crystal; space group; theory; V/N [A^3/atom]
Na4Cu2PSb; Amm2; optB88-vdW; 22.0